Ba4Cu3Al (space group Pmm2, #25) by r2SCAN meta-GGA → average net Bader charge per Ba atom 0.99 e, average net Bader charge per Cu atom -1.17 e, average net Bader charge per Al atom -0.45 e
CoTeO4 (space group P2/m) by r2SCAN+U+rVV10 → average net Bader charge per Co atom 1.43 e, average net Bader charge per Te atom 3.30 e, average net Bader charge per O atom -1.18 e
Y3NiAl3 (space group C2/m, #12) by r2SCAN meta-GGA → average net Bader charge per Y atom 1.48 e, average net Bader charge per Ni atom -2.51 e, average net Bader charge per Al atom -0.64 e
YMg2Rh2 (space group P4/mbm) by r2SCAN meta-GGA → average net Bader charge per Y atom 1.36 e, average net Bader charge per Mg atom 1.53 e, average net Bader charge per Rh atom -2.21 e